compound & symmetry & theory & result \\
\hline
Zr-Mn-Pd compound Zr$_2$MnPd$_9$ & P4/mmm & r2SCAN meta-GGA & site-resolved magnetic moment (Mn) 4.26 Bohr magnetons \\
In2UBr2Cl4 & C2/m & r²SCAN+U & site-resolved magnetic moment (U) 1.90 Bohr magnetons \\
Y2CuB4O10 & P21/c & r²SCAN+U & site-resolved magnetic moment (Cu) 0.71 Bohr magnetons \\
Mn-Pd-Au compound Mn$_4$Pd$_3$Au$_8$ & P4/mmm & r2SCAN meta-GGA & site-resolved magnetic moment (Au) 0.07 Bohr magnetons \\
Zr6PtGa & Pm-3 & r2SCAN meta-GGA & site-resolved magnetic moment (Zr) 0.04 Bohr magnetons \\
KMgTiBr6 & Cc & r²SCAN+U+rVV10 & site-resolved magnetic moment (Ti) 0.89 Bohr magnetons \\
barium magnesium chromium fluoride BaMgCrF$_7$ & P2$_1$/c & r²SCAN+U & site-resolved magnetic moment (Cr) 2.37 Bohr magnetons \\
Zr-Fe-Zn compound Zr$_3$FeZn$_2$ & Cmmm & r2SCAN meta-GGA & site-resolved magnetic moment (Fe) 1.89 Bohr magnetons \\